DFT results

r2SCAN+rVV10 with HSE06 band edges gives F on Se's site in SiAs4Se8 (F-43m) (site 16e at 0.12 0.12 0.12, in the growth that favours it most) a formation energy (EF = Eg/2) of 0.51 eV.